Simulation summary

Task: estimate the r2SCAN+rVV10 result for GdSbTe3 [R3m].
Answer: exfoliation energy 23.2 meV/Å²

Task: estimate the r2SCAN+rVV10 result for FeHfI6 [P-31c].
Answer: exfoliation energy 13.6 meV/Å²